{"compound": "CsCuSe4", "space_group": "P212121", "method": "r2SCAN+rVV10", "wavenumber of the softest optical phonon [cm^-1]": 18, "highest zone-centre phonon wavenumber with the longitudinal-optical (LO) correction [cm^-1]": 242, "vibrational frequency of cesium moving in phase with its own copies [cm^-1]": 63}